DFT results

- baddeleyite-type HfO2, Cr_Hf, charge -1, spin 3/2, about C1 symmetry, nucleus: Hf with 7 O at 2.04 to 2.24 Å, 3.09 Å from the atom with the most spin: HSE06 (remark: hardly checked against measurements for such a metal; the isotropic part lacks core polarization) smallest-magnitude principal value of the ¹⁷⁷Hf hyperfine tensor 5.91 MHz, principal component of A(¹⁷⁷Hf) with the second-largest magnitude 6.24 MHz, principal component of A(¹⁷⁷Hf) with the largest absolute value 6.84 MHz